{"formula": "bare Ru(0001) versus amorphous SiO2 with 4.1 OH per nm²", "case": "initial uptake of bis(1-dimethylamino-2-propoxo)copper with no inhibitor, precursor at 10 Pa", "xc": "transition-state theory on r2SCAN+rVV10 (no better than guessing on published processes)", "remark": "this method missed its lab check on sticking probabilities; first steps on ideal surfaces, not a film's selectivity; one patch of a glass that a learned potential made; the slab has a lower form; this approach missed its lab check on selectivity; uptake on Ru(0001) may be too high", "log10 of the uptake rate on Ru(0001) over that on SiO2 (150 °C)": 0.0, "log10 of the uptake rate on Ru(0001) over that on SiO2 (250 °C)": 0.0, "log10 of the uptake rate on Ru(0001) over that on SiO2 (350 °C)": 0.0}